First-principles data

Formula & Symmetry & Case & Method & Result \\
\hline
GeSi2O6 & No. 21 & under an applied pressure of 12 GPa & PBEsol & maximum first-shell Si–neighbour separation r_max 1.596 Å; relative volume change -9.702 % \\
η-Hf3N2 & R-3m & -1% uniaxial strain along [0001] & MACE-MPA-0 (machine-learned potential) & average volume per atom 13.8 Å^3/atom \\